First-principles data

## Si(100)-(2×1), with one H on each dimer atom, etch step (*Si)2(*SiH)SiH + H2(g) → (*Si)(*SiH)SiH2 + *SiH (H2 breaking the Si-Si back bond), 1.18 nm² cell
HSE06-D3(BJ)//r2SCAN+rVV10 results
remark: r2SCAN+rVV10 missed its lab check on barriers
Ea from the adsorbed state: 2.63 eV
TS energy relative to separated reactants: 2.55 eV
Ea,rev: 1.99 eV
effective barrier, defined as the largest rise from any state to a later state: 2.63 eV

## the reaction O2* → 2 O* on Rh(111) precovered with 4.0 Cl per nm², 1.01 nm² cell
harmonic transition-state theory on rev-vdW-DF2 results
remark: this method missed its lab check on clean surfaces' barriers
log10 k_fwd (s⁻¹) at 200 °C: 11.1
log10 k_fwd (s⁻¹) at 300 °C: 11.4
log10 k_fwd (s⁻¹) at 400 °C: 11.6
log10 of the reverse rate constant in s⁻¹ at 300 °C, per site at unit coverages: -7.4

## Ge(SiH₃)(OH)₂-H + HF₂⁻ (aqueous Ge-H cleavage, SiGe cluster model), 3 additional explicit water molecules, 1 M etchant, associative mechanism
LC-ωPBE-D3(BJ)/SMD//B3LYP-D4 results
remark: this method missed its lab check; the change with temperature is unreliable; ωB97M-V's barriers for Ge and SiGe are far above those from measured etch rates
base-10 logarithm of the per-bond Eyring rate in s⁻¹ at 80 °C and an etchant concentration of 1 mol L⁻¹: -6.2

## splitting of surface-bound C₂H₆ into 2 surface-bound CH₃ fragments on silicon-terminated CoSi₂(111)
optB88-vdW//rev-vdW-DF2 results
remark: the same calculation in rev-vdW-DF2 missed its lab check; only an estimate, as no saddle converged
activation barrier relative to the adsorbed reactant: 2.35 eV
Ea,app (from the gas-phase reactant): 2.10 eV

## aqueous cleavage of the Ga-O bond of Ga(OH)2(H2O)-OSi(OH)3 (a cluster model of a silicate of Ga) by water, hydrolyzed in pure water, 3 more waters included explicitly
ωB97M-V/SMD//B3LYP-D4 results
remark: this method missed its lab check; the change with temperature is unreliable; rough, as its top isn't a saddle; the metal has fewer neighbors than in many solids, so may react far more easily than its film; the metal may hold too few waters; ωB97M-V's barriers on metals are below measured ones; forms with a further bridge, which can be much lower, were left out
free energy of activation ΔG_act (80 °C, max. rise from reactants or any prior minimum): 32.7 kJ/mol
base-10 logarithm of the per-bond Eyring rate (s⁻¹) in neat water at 80 °C: 8.0
free energy of activation ΔG_act (160 °C, max. rise from reactants or any prior minimum): 42.4 kJ/mol
base-10 logarithm of the per-bond Eyring rate (s⁻¹) in neat water at 160 °C: 7.8

## cyclo[CH(SiH2)CHCHCHCH] adsorbed on Si/Ti-terminated C54-TiSi2(131) (axes a < b < c)
rev-vdW-DF2 results
remark: an adsorbate has partly split; some starts fell apart, so it may be short-lived
d(Si–C) in the adsorbate: 2.34 angstrom
longest C–C bond in the adsorbed species: 1.52 angstrom

## calcium–tellurium neutral-atom pair in isolation, pair energy minus the sum of the isolated-atom energies, lowest state found
scalar-relativistic LDA results
remark: not checked against measurements
interatomic potential at 2 Å: 0.625 eV
interatomic potential at 2.2 Å: -2.176 eV
interatomic potential at 2.4 Å: -3.376 eV

## (001)-oriented SnF₄ surface, reaction Sn* + 4 F* → Sn vacancy + SnF4(g) at a top Sn atom (originally bonded to 6 F), in-plane supercell area: 1.65 nm2
RPBE//r2SCAN+rVV10 results
remark: not checked against measurements
etch product desorption energy: 1.47 eV

## Al3Hf (I4/mmm), antisite disorder, D022 structure, long-range order parameter 0.75, where 1 is ordered and 0 random
DFT (PBEsol) results
electronic density of states at the Fermi energy, N(EF): 0.43 states/(eV atom)
total energy per atom referenced to the perfect lattice: 0.118 eV per atom

## rock-salt SnAs
r2SCAN meta-GGA results
remark: not checked against measurements
spin-summed Fermi surface area: 31.7 Å⁻²
average Fermi velocity: 15.2 ×10⁵ m/s
electronic density of states at the Fermi energy, N(EF): 0.310 states/(eV atom)

## reaction Sc(N(CH3)2)3(g) + 3 Al(CH3)3(g) + 3 H2(g) → Al3Sc(s) + 3 HCN(g) + 12 CH4(g)
rev-vdW-DF2 results
remark: this method missed its lab check, putting depositions too far uphill
electronic energy of reaction: -3.09 eV
free energy change of the reaction at 200 °C, 1 bar of each gas: -7.29 eV
free energy change of the reaction at 300 °C, 1 bar of each gas: -8.18 eV
free energy change of the reaction at 400 °C, 1 bar of each gas: -9.03 eV

## α-cristobalite SiO2(101) with 4.9 single silanols per nm², reaction O-SiHCl2* + H → O-SiCl2* + H2 (hydrogen abstraction by a radical; following O-H* + SiHCl3 → O-SiHCl2* + HCl; the grafted Si is bonded to one O of the surface), 1.63 nm² cell
r2SCAN+rVV10 results
remark: not checked against measurements; no other adsorption site was searched
ΔE_ads of the pre-reaction complex (negative when bound): -0.02 eV